DFT results

Compound; Space group; System; Theory; Remark; Result
Mg4Rh5Zn intermetallic; P4/mmm, no. 123; neutral Zn monovacancy, 40-atom cell; DFT-r2SCAN; -; "mean outward shift of the defect site's first shell of neighbours -0.110 Å; largest shift of a host atom 0.130 Å"
PdAu12Ag3 intermetallic; P4/mmm, no. 123; neutral Au monovacancy (site 5 of 5), 32-atom cell; DFT-r2SCAN; -; "mean outward shift of the defect site's first shell of neighbours -0.039 Å; largest shift of a host atom 0.077 Å"
CO8Rb3V; Cm, no. 8; neutral O monovacancy (site 4 of 6), 26-atom cell; DFT-HSE06; -; "mean outward shift of the defect site's first shell of neighbours -0.226 Å; largest shift of a host atom 0.400 Å"
BaTiNiP2 (barium titanium nickel phosphide); I-4m2, no. 119; neutral Ni antisite on the Ti site, 25-atom cell; DFT-r2SCAN; -; "mean outward shift of the defect site's first shell of neighbours -0.102 Å; largest shift of a host atom 0.120 Å"
Pb4SSe3; Imm2, no. 44; neutral Se monovacancy (site 1 of 2), 32-atom cell; DFT-PBEsol; doubtful: the k-mesh, or the interpolation on it, may be too coarse; "mean outward shift of the defect site's first shell of neighbours -0.070 Å; largest shift of a host atom 0.161 Å"
STeZn2; R3m, no. 160; neutral S monovacancy, 28-atom cell; DFT-r2SCAN; -; "mean outward shift of the defect site's first shell of neighbours 0.064 Å; largest shift of a host atom 0.771 Å"
Ni6In2N (nickel indium nitride); Fm-3m, no. 225; neutral In monovacancy, 36-atom cell; DFT-r2SCAN; -; "mean outward shift of the defect site's first shell of neighbours -0.037 Å; largest shift of a host atom 0.093 Å"
WPt2Ni2 intermetallic; C2/m, no. 12; neutral Ni monovacancy, 30-atom cell; DFT-r2SCAN; -; "mean outward shift of the defect site's first shell of neighbours -0.018 Å; largest shift of a host atom 0.089 Å"
ScPdSn intermetallic; P-62c, no. 190; neutral Sc antisite on the Pd site (10-fold site), 36-atom cell; DFT-r2SCAN; -; "mean outward shift of the defect site's first shell of neighbours 0.077 Å; largest shift of a host atom 0.201 Å"
Mg2AlBiO6; R3; neutral Mg vacancy (site 2 of 2), 40-atom cell; DFT-r2SCAN; -; "mean outward shift of the defect site's first shell of neighbours 0.156 Å; largest shift of a host atom 0.187 Å"
ZrCu4Zn intermetallic; F-43m, no. 216; neutral Zn monovacancy, 24-atom cell; DFT-r2SCAN; -; "mean outward shift of the defect site's first shell of neighbours -0.023 Å; largest shift of a host atom 0.192 Å"
SrPd6Sb4; P-6m2; neutral Pd vacancy (11-fold site), 33-atom cell; DFT-r2SCAN; -; "mean outward shift of the defect site's first shell of neighbours -0.018 Å; largest shift of a host atom 0.151 Å"
Ge5Si8Sn; Cm, no. 8; neutral Ge monovacancy (next to 3 Ge and 1 Si), 42-atom cell; DFT-r2SCAN; doubtful: a label or description may not fit the structure that was computed; mean outward shift of the defect site's first shell of neighbours -0.578 Å
Ta6WC7 (tantalum tungsten carbide); C2/m, no. 12; neutral W antisite on the Ta site (site 1 of 3), 56-atom cell; DFT-r2SCAN; -; "mean outward shift of the defect site's first shell of neighbours -0.005 Å; largest shift of a host atom 0.144 Å"
AgCu4In intermetallic; F-43m, no. 216; neutral Cu antisite on the Ag site, 24-atom cell; DFT-r2SCAN; -; "mean outward shift of the defect site's first shell of neighbours -0.028 Å; largest shift of a host atom 0.047 Å"
Co4PdSe8; I-4m2; neutral Se vacancy (4-fold site), 26-atom cell; DFT-r2SCAN; -; "mean outward shift of the defect site's first shell of neighbours 0.087 Å; largest shift of a host atom 0.147 Å"